ZrTi5C6 (space group P4/mmm, tetragonal), V_Zr^{×}, 48-atom supercell | SOGGA | density of states within about 0.4 eV of the Fermi energy: 0.220 states/eV per atom
hcp elemental cadmium | DFT (PBEsol) (remark: doubtful: it relaxed to a cell whose proportions differ from the given one's by over 8%) | density of states within about 0.4 eV of the Fermi energy: 0.360 states/eV per atom
Sc4Sb3Se (space group Pmm2, orthorhombic), V_Se^{×}, 32-atom supercell | HISS | density of states within about 0.4 eV of the Fermi energy: 0.322 states/eV per atom
ScZr2InN (space group P4/mmm, tetragonal), V_Zr^{×}, 30-atom supercell | DFT (r2SCAN) | density of states within about 0.4 eV of the Fermi energy: 0.539 states/eV per atom
BaPt3 (space group C2/m, monoclinic), Hf_Ba (20-fold site), 1 out of 9 | DFT (r2SCAN) | density of states within about 0.4 eV of the Fermi energy: 0.565 states/eV per atom
4Hc-tantalum(IV) selenide (space group P63mc, hexagonal), Si_Se (site 2 of 4), 3.12% Si substitution | hybrid DFT (HSE06) (remark: doubtful: the cells may differ in a second way, such as a distortion that only some of them made, so their differences needn't come from the stated change) | density of states within about 0.4 eV of the Fermi energy: 0.466 states/eV per atom
Pd13Tl9 (space group P-3m1, trigonal), Pd_i^{×}, 44-atom supercell | HSEsol | density of states within about 0.4 eV of the Fermi energy: 0.289 states/eV per atom
ZrAu2Ga (space group Fm-3m, cubic) | DFT (r2SCAN) | density of states within about 0.4 eV of the Fermi energy: 0.332 states/eV per atom
TiNb3CN3 (space group Pm-3m, cubic), S_C, 1 out of 4 | DFT (PBEsol) | density of states within about 0.4 eV of the Fermi energy: 0.415 states/eV per atom
Hf6GaSb2 (space group P-62m) | optB88-vdW | density of states within about 0.4 eV of the Fermi energy: 0.390 states/eV per atom
Pt13Ag3 (space group P-6m2), neutral Pt vacancy (next to 2 Ag and 10 Pt), 48-atom cell | DFT (r2SCAN) | density of states within about 0.4 eV of the Fermi energy: 1.012 states/eV per atom
VCr2Pt8 (space group Immm, orthorhombic) | r2SCAN+rVV10 | density of states within about 0.4 eV of the Fermi energy: 0.685 states/eV per atom | spin polarization P close to the Fermi level: 15.18 % | largest single-site spin moment (m_max): 2.995 Bohr magnetons
Co3Cu3S8 (space group R-3m, rhombohedral), V_S^{×} (next to 2 Co and 2 Cu), 28-atom supercell | DFT (PBEsol) | density of states within about 0.4 eV of the Fermi energy: 0.535 states/eV per atom
Ta3Mo2 (space group I4/mmm, tetragonal) | DFT (PBEsol) | density of states within about 0.4 eV of the Fermi energy: 0.881 states/eV per atom
Sc3Ir2NiSn3 (space group P31m), neutral Sc-on-Ir antisite, 27-atom cell | BEEF-vdW | density of states within about 0.4 eV of the Fermi energy: 0.447 states/eV per atom
Ti2TaNbN4 (space group I4/mmm, tetragonal), C_N (next to 1 Nb, 1 Ta and 4 Ti), 1 out of 20 | DFT (PBEsol) | density of states within about 0.4 eV of the Fermi energy: 0.420 states/eV per atom
Nb5S2 (space group I4/mmm, tetragonal), O_i^{×}, 35-atom supercell | HISS | density of states within about 0.4 eV of the Fermi energy: 0.451 states/eV per atom
V8Pd (space group I4/mmm, tetragonal) | vdW-DF2 | density of states within about 0.4 eV of the Fermi energy: 1.172 states/eV per atom
LaTiAlGe2 (space group I-4m2, tetragonal) | r2SCAN+SOC | density of states within about 0.4 eV of the Fermi energy: 0.715 states/eV per atom
PtPd6Cu (space group P4/mmm, tetragonal), Ag_Cu, 1 out of 4 | HISS (remark: doubtful: the cells may be in different spin or electronic states, so their differences needn't come from the stated change) | density of states within about 0.4 eV of the Fermi energy: 0.913 states/eV per atom
Nb2W2S5Se3 (space group Pm, monoclinic), Cl_S (site 2 of 5), 1 out of 10 | r2SCAN+rVV10 | density of states within about 0.4 eV of the Fermi energy: 0.397 states/eV per atom
Zr2Ti3NbN6 (space group Pmm2, orthorhombic) | HSE03 | density of states within about 0.4 eV of the Fermi energy: 0.360 states/eV per atom
Ti5WRu4 (space group P4/mmm, tetragonal) | hybrid DFT (HSE06) | density of states within about 0.4 eV of the Fermi energy: 0.347 states/eV per atom
SrLaPd2As2 (space group Imm2) | DFT (r2SCAN) | density of states within about 0.4 eV of the Fermi energy: 0.323 states/eV per atom | shear modulus (VRH average): 37.76 GPa | Young's modulus (Voigt–Reuss–Hill average): 98.69 GPa | Poisson's ratio (Voigt–Reuss–Hill average): 0.307 | v_L (polycrystal): 4.368 km s⁻¹ | transverse elastic wave velocity in the polycrystal: 2.306 km s⁻¹
L10 AuCu (space group P4/mmm, tetragonal), W_Cu, 1 out of 16 | BEEF-vdW | density of states within about 0.4 eV of the Fermi energy: 0.382 states/eV per atom
Hf2IrAl3 (space group P63/mmc, hexagonal), V_Al^{×}, 36-atom supercell | DFT (r2SCAN) | density of states within about 0.4 eV of the Fermi energy: 0.740 states/eV per atom
Co2PtNi2Al5 (space group P4mm, tetragonal) | mBEEF | density of states within about 0.4 eV of the Fermi energy: 0.446 states/eV per atom
NbPtAg4 (space group P2/m) | HSEsol | density of states within about 0.4 eV of the Fermi energy: 0.491 states/eV per atom
W2TiSiC4 (space group P3m1, trigonal), N_C (next to 4 W), 1 out of 16 | hybrid DFT (HSE06) (remark: doubtful: the average over energy may be far from the value at the Fermi level itself, and can even change the other way) | density of states within about 0.4 eV of the Fermi energy: 0.304 states/eV per atom
TaCo4Cu (space group F-43m, cubic), Fe_Cu, 1 out of 4 | DFT (PBEsol) | density of states within about 0.4 eV of the Fermi energy: 1.262 states/eV per atom | spin polarization P close to the Fermi level: -46.91 % | total magnetization of the cell: 14.27 Bohr magnetons | largest single-site spin moment (m_max): 2.682 Bohr magnetons
TiPd6In (space group P4/mmm, tetragonal), Nb_Ti, 1 out of 4 | DFT (PBEsol) | density of states within about 0.4 eV of the Fermi energy: 0.449 states/eV per atom
NiAuAgIn2 (space group P3m1, trigonal) | BLYP | density of states within about 0.4 eV of the Fermi energy: 0.481 states/eV per atom